Within rev-vdW-DF2, Zn-doped Ru(0001) (one substitutional dopant, site 4.2 Å below the surface) is found to have a z(Zn) − z(top atoms of clean surface) of -4.21 Å, a Zn displacement from the ideal lattice site of 0.02 Å, a minimum Zn–Ru interatomic distance of 2.67 Å, a Bader net atomic charge Q(Zn) of 0.26 e and a greatest distance moved by a host atom of 0.04 Å.